| Compound | Functional | Size of the barrier's strain [%] |
|---|---|---|
| Ga₃InAs₄/Ge with a cation-terminated interface at +0.7% strain | DFT (PBEsol) | 0.902 |
| AlGaAs2 on GaAs at −1.2% strain, cation first | DFT (PBEsol) | 1.33 |
| InAs strained by −1% and capped with GaInAsSb, cation layer first | DFT (PBEsol) | 1.12 |
| AlIn₃As₄ strained by +0.25% and capped with InAs, cation layer first | DFT (PBEsol) | 1.45 |
| GaInP2 on GaAs at −1% strain, cation first | DFT (PBEsol) | 0.965 |
| Ge on Ge at +2.1% strain, with As–Ga pairs | DFT (PBEsol) | 2.10 |
| GaAs strained by +0.5% and capped with AlAs, cation layer first | DFT (PBEsol) | 0.234 |
| anion-first Al₄AsSb₃-on-In₂PAs heterojunction at a strain of +0.45% | DFT (PBEsol) | 0.461 |
| GaInAs₂ strained by +1% and capped with AlInAs₂, cation layer first | DFT (PBEsol) | 0.871 |
| cation-first InP on +1% strained Ge with Si–Al pairs | DFT (PBEsol) | 2.49 |
| Ga₃InAs₄ strained by −1.2% and capped with Ga₃InP₃As, cation layer first | DFT (PBEsol) | 1.69 |
| InAs strained by +0.8% and capped with MgCdSe₂, cation layer first | DFT (PBEsol) | 2.10 |
| In4PAs3 on InAs at −1% strain, anion first | DFT (PBEsol) | 0.143 |
| anion-first AlInAs₂-on-Al₃GaAs₂Sb₂ heterojunction at a strain of −2% | DFT (PBEsol) | 1.54 |
| AlIn₃As₄ strained by +2.2% and capped with In₄PAs₃, cation layer first | DFT (PBEsol) | 1.34 |
| Al3GaAs4 on GaAs at +0% strain, cation first | DFT (PBEsol) | 0.198 |
| anion-first CdS-on-Ga₃InAs₃Sb heterojunction at a strain of −1.5% | DFT (PBEsol) | 0.578 |
| AlAs on Ga3InAs4 at +1% strain, cation first | DFT (PBEsol) | 2.63 |
| Si-on-GaAs heterojunction with cation-first stacking and a strain of −1% in the GaAs | DFT (PBEsol) | 3.12 |
| AlP on SiGe3 at −1.2% strain, cation first, with As–Zn pairs | DFT (PBEsol) | 1.41 |
| MgZn2CdSe4 on GaInPSb at +0% strain, cation first | DFT (PBEsol) | 2.84 |
| GaInAs₂ strained by +0.9% and capped with Mg₂ZnCdSe₄, cation layer first | DFT (PBEsol) | 0.494 |
| SiGe₃ strained by −1.2% and capped with AlGaPAs, cation layer first | DFT (PBEsol) | 0.241 |
| Ga₃InAs₄ strained by +0.8% and capped with MgZn₃Se₄, cation layer first | DFT (PBEsol) | 1.82 |